Formula, Space group, Case, Theory, Work function Φ [eV]
rhombohedral Ta2CoAl3(0001) surface, R-3m, Ta termination above Co, r2SCAN meta-GGA, 4.22